According to r2SCAN meta-GGA, NaPbP (sodium lead phosphide) (R3m, No. 160) has a clamped-ion dielectric permittivity ε(∞) of 10.38, a min. optical phonon freq. of 94 cm-1, an ω_max(Γ) with LO–TO splitting of 290 cm-1 and a vibrational frequency of sodium moving in phase with its own copies of 127 cm-1.

At the r2SCAN meta-GGA level, Cs₃BiBr₆ (cesium hexabromobismuthate(III)) (P4₂/m, No. 84) shows a clamped-ion dielectric permittivity ε(∞) of 3.40.

At the r2SCAN meta-GGA level, CsCdNbTe₄ (cesium cadmium niobium telluride) (I4̄, No. 82) shows a clamped-ion dielectric permittivity ε(∞) of 6.13, a min. optical phonon freq. of 20 cm-1, an ω_max(Γ) with LO–TO splitting of 263 cm-1 and a vibrational frequency of Cs with all other atoms fixed of 37 cm-1.

At the r2SCAN meta-GGA level, Na₃AsS₃ (sodium thioarsenite) (P2₁3, No. 198) shows a clamped-ion dielectric permittivity ε(∞) of 4.15, a frequency of the softest optical mode at the Brillouin-zone center of 68 cm-1, an ω_max(Γ) with LO–TO splitting of 377 cm-1 and an average polar-mode frequency ⟨ω⟩ of 124 cm-1.

At the r2SCAN meta-GGA level, K2Dy4Cu4S9 (C2/m) shows a clamped-ion dielectric permittivity ε(∞) of 6.50, a min. optical phonon freq. of 41 cm-1, an ω_max(Γ) with LO–TO splitting of 340 cm-1 and a vibrational frequency of potassium moving in phase with its own copies of 119 cm-1.

According to r2SCAN meta-GGA, Cs2LiScF6 (Fm-3m) has a clamped-ion dielectric permittivity ε(∞) of 2.37, a frequency of the softest optical mode at the Brillouin-zone center of -18 cm-1 and an ω_max(Γ) with LO–TO splitting of 497 cm-1.

According to r2SCAN meta-GGA, CO₇SiY₂ (P1̄, No. 2) has a clamped-ion dielectric permittivity ε(∞) of 3.31, a frequency of the softest optical mode at the Brillouin-zone center of 81 cm-1 and an ω_max(Γ) with LO–TO splitting of 1548 cm-1.

At the r2SCAN meta-GGA level, defect chalcopyrite cadmium gallium telluride shows a clamped-ion dielectric permittivity ε(∞) of 8.71.

According to r2SCAN meta-GGA, CsGaSe₂-mC16 has a clamped-ion dielectric permittivity ε(∞) of 4.18.

At the r2SCAN meta-GGA level, SbTe₃Tl₃ (R3m, No. 160) shows a clamped-ion dielectric permittivity ε(∞) of 12.86.

At the r2SCAN meta-GGA level, MgCuP (magnesium copper phosphide) (Pnma, No. 62) shows a clamped-ion dielectric permittivity ε(∞) of 13.28.

According to r2SCAN meta-GGA, As₃Lu₂O₁₂Rb₃ (C2/c, No. 15) has a clamped-ion dielectric permittivity ε(∞) of 2.85, a frequency of the softest optical mode at the Brillouin-zone center of 36 cm-1 and an ω_max(Γ) with LO–TO splitting of 932 cm-1.

At the r2SCAN meta-GGA level, InF₃ (indium fluoride) (Imma, No. 74) shows a clamped-ion dielectric permittivity ε(∞) of 2.12, a frequency of the softest optical mode at the Brillouin-zone center of -43 cm-1 and an ω_max(Γ) with LO–TO splitting of 618 cm-1.

At the r2SCAN meta-GGA level, LaP₃O₉ (lanthanum metaphosphate) (C222₁, No. 20) shows a clamped-ion dielectric permittivity ε(∞) of 2.65, a frequency of the softest optical mode at the Brillouin-zone center of 37 cm-1 and an ω_max(Γ) with LO–TO splitting of 1353 cm-1.

At the r2SCAN meta-GGA level, LiAlS₂ (lithium aluminum disulfide) (Pna2₁, No. 33) shows a clamped-ion dielectric permittivity ε(∞) of 3.99, a frequency of the softest optical mode at the Brillouin-zone center of 97 cm-1, an ω_max(Γ) with LO–TO splitting of 528 cm-1 and an average polar-mode frequency ⟨ω⟩ of 379 cm-1.

At the r2SCAN meta-GGA level, NaAlBr₄ (sodium tetrabromoaluminate) (Cmcm, No. 63) shows a clamped-ion dielectric permittivity ε(∞) of 2.73.

At the r2SCAN meta-GGA level, LiCaP (lithium calcium phosphide) (Pnma, No. 62) shows a clamped-ion dielectric permittivity ε(∞) of 7.30.

According to r2SCAN meta-GGA, K₂S₂Te (Cmc2₁, No. 36) has a clamped-ion dielectric permittivity ε(∞) of 5.73.

At the r2SCAN meta-GGA level, Ba₄I₆O (P6₃mc, No. 186) shows a clamped-ion dielectric permittivity ε(∞) of 3.84.

According to r2SCAN meta-GGA, BMgN₂Na (P4/nmm, No. 129) has a clamped-ion dielectric permittivity ε(∞) of 2.86, a frequency of the softest optical mode at the Brillouin-zone center of -29 cm-1 and an ω_max(Γ) with LO–TO splitting of 1852 cm-1.

At the r2SCAN meta-GGA level, Sm2Zr3F16 (P422) shows a clamped-ion dielectric permittivity ε(∞) of 3.32, a min. optical phonon freq. of 44 cm-1, an ω_max(Γ) with LO–TO splitting of 617 cm-1, a maximum refractive index n over all polarization directions of 2.15 and a maximum principal value of the zirconium Born effective charge tensor of 6.34 e.

At the r2SCAN meta-GGA level, CsXeF₇ (cesium heptafluoroxenate) (P2₁3, No. 198) shows a clamped-ion dielectric permittivity ε(∞) of 2.44, a frequency of the softest optical mode at the Brillouin-zone center of 36 cm-1, an ω_max(Γ) with LO–TO splitting of 567 cm-1 and an average polar-mode frequency ⟨ω⟩ of 65 cm-1.

At the r2SCAN meta-GGA level, Ca₂MgNP (Ima2, No. 46) shows a clamped-ion dielectric permittivity ε(∞) of 7.07, a frequency of the softest optical mode at the Brillouin-zone center of 32 cm-1, an ω_max(Γ) with LO–TO splitting of 547 cm-1 and an average polar-mode frequency ⟨ω⟩ of 125 cm-1.

At the r2SCAN meta-GGA level, LiBF₄ (lithium tetrafluoroborate) (P3₁21, No. 152) shows a clamped-ion dielectric permittivity ε(∞) of 1.68, a min. optical phonon freq. of 32 cm-1, an ω_max(Γ) with LO–TO splitting of 1161 cm-1 and a polar coupling factor 1/ε(∞) − 1/ε(0) of 0.320.